First-principles data

Formula, System, Method, Generalised configuration coordinate offset ΔQ between the +2 and +1 charge states [amu^½ Å], Maximum ionic displacement between the +2 and +1 charge states [Å]
monoclinic HfO2, "pair made of a vacancy on the oxygen sublattice and an indium-for-hafnium substitution, 3-coordinate O site, mean O–Hf bond length 2.08 Å, spin-only moments 1 μB (charge +2) and 0 μB (charge +1)", HISS, 3.44, 0.23